{"compound": "K₂BaTa₂O₇", "space_group": "I4/mmm, No. 139", "method": "MACE-MPA-0 (machine-learned potential)", "ΔEf [eV per atom]": -2.88}
{"compound": "ordered GeS₀.₅Se₀.₂₅Te₀.₂₅", "space_group": "C2/m, No. 12", "method": "DFT-r2SCAN", "ΔEf [eV per atom]": -0.08}
{"compound": "CaSnF₆", "space_group": "Fm3̄m, No. 225", "method": "DFT-r2SCAN", "ΔEf [eV per atom]": -3.32}
{"compound": "Na2AcYS4", "space_group": "P2/m", "method": "DFT-HSE06", "ΔEf [eV per atom]": -2.02}
{"compound": "SrSnSeO₆", "space_group": "P312, No. 149", "method": "DFT-PBEsol", "ΔEf [eV per atom]": -1.64}
{"compound": "CaAuAl", "space_group": "P6̄2m, No. 189", "method": "r²SCAN+SOC", "ΔEf [eV per atom]": -0.72}
{"compound": "TeSeO₄", "space_group": "Pmc2₁, No. 26", "method": "r²SCAN+D3(BJ)", "ΔEf [eV per atom]": -0.89}
{"compound": "Ga₃AlPBi₃", "space_group": "Pmm2, No. 25", "method": "WC", "remark": "doubtful: it includes the strain energy of another functional's geometry", "ΔEf [eV per atom]": -0.04}
{"compound": "Zr₃RuZn₂", "space_group": "P4/mmm, No. 123", "method": "DFT (LDA)", "remark": "doubtful: it includes the strain energy of another functional's geometry", "ΔEf [eV per atom]": -0.39}
{"compound": "ordered SrRu₂GeAs₀.₅P₀.₅", "space_group": "Amm2, No. 38", "method": "GAM", "ΔEf [eV per atom]": -0.40}
{"compound": "ZrRh₂", "space_group": "P6₃/mmc, No. 194", "method": "SevenNet-0 (machine-learned potential)", "ΔEf [eV per atom]": -0.75}
{"compound": "Z-phase TaCrN", "space_group": "P4/nmm", "method": "RPA@r²SCAN", "ΔEf [eV per atom]": -0.85}
{"compound": "SnSi₃GeO₉", "space_group": "C2, No. 5", "method": "MACE-MPA-0 (machine-learned potential)", "ΔEf [eV per atom]": -2.44}
{"compound": "ordered Zr₀.₂₅Ti₀.₇₅S₂", "space_group": "R3̄m, No. 166", "method": "DFT-PBEsol", "ΔEf [eV per atom]": -1.40}
{"compound": "Ir5RhSi4", "space_group": "C2/m", "method": "r²SCAN+SOC", "remark": "doubtful: it includes the strain energy of another functional's geometry", "ΔEf [eV per atom]": -0.68}
{"compound": "W₂Ti₄C₅Si", "space_group": "P3m1, No. 156", "method": "DFT-r2SCAN", "ΔEf [eV per atom]": -0.30}